DFT results

Calculations on AlPdBaSi2 in No. 119 with LDA (remark: doubtful: it includes the strain energy of another functional's geometry) yield a formation energy from the elements of -0.62 eV atom⁻¹.
With PBEsol, we obtain for a (110)-oriented CuPd2Fe surface in No. 123 (7.7 Å thin film) (remark: doubtful) a spin polarization around the Fermi energy of -57.25 %.
With HSE06, we obtain for ordered Hf2CoNiSi2.5Ge1.5 in No. 8 a formation energy from the elements of -0.48 eV atom⁻¹.
Calculations on the neutral Te vacancy (VTe) (site 1 of 8) in Pd2PtHfTe8 in No. 156 (36-atom supercell) with PBEsol yield an electronic density of states near the Fermi level (within about 0.4 eV) of 0.420 states/eV per atom.
Calculations on the neutral Zr vacancy (VZr) (site 3 of 3) in Zr8CO3 in No. 12 (36-atom supercell) with HSE06 yield an electronic density of states near the Fermi level (within about 0.4 eV) of 0.433 states/eV per atom.
Calculations on Co substituting for Ru (site 3 of 4) in Ba2Ru7O18 in P-1 (1 in 7) with r²SCAN (remark: doubtful) yield an electronic density of states near the Fermi level (within about 0.4 eV) of 0.310 states/eV per atom, a spin polarization around the Fermi energy of -10.91 %, a total spin moment per cell of 5.032 μB and a maximum site-projected spin moment of 1.451 μB.
Calculations on the neutral Mg vacancy (VMg) in ordered Mg0.25Hg0.25Zn0.5Te in No. 156 (32-atom supercell) with LDA (remark: doubtful) yield a total spin moment per cell of 0.261 μB and a maximum site-projected spin moment of 0.058 μB.
With PBEsol, we obtain for a (010)-oriented CuPt5 surface in No. 65 (11.6 Å thin film) an electronic density of states near the Fermi level (within about 0.2 eV) of 1.119 states/eV per atom.
Calculations on TaNbMo10 in C2/m with r²SCAN yield a density of 10.69 g/cm³, an average distance from each atom to its closest neighbor of 2.737 Å, a unit cell dimension a of 13.45 Å, a b-axis lattice constant of 4.488 Å, a c of 7.770 Å and a β (conventional cell) of 125.2 °.
With r2SCAN+SOC, we obtain for a neutral Si vacancy (4-fold site) in SrRuSi3 in I4mm (25-atom cell, from the pure elements) (remark: doubtful: it includes the strain energy of another functional's geometry) an E_f of 2.01 eV.
With optB86b-vdW, we obtain for Hg substituting for Al (HgAl) (site 3 of 4) in Al2GaN2As in No. 156 (1-in-16 replacement) an electronic density of states near the Fermi level (within about 0.4 eV) of 0.084 states/eV per atom.
Calculations on a (100)-oriented MnKSb surface in No. 129 (11.4 Å thin film) with PBEsol+DMFT (remark: not the ground state) yield a calculated energy band gap of 0.00 eV.